First-principles data

At the optB88-vdW level, Mg substituting for Ca in orthorhombic CaTiO3 (space group Pnma) (1 in 8) (remark: doubtful: it includes the strain energy of another functional's geometry) shows a substitution energy of 1.90 eV.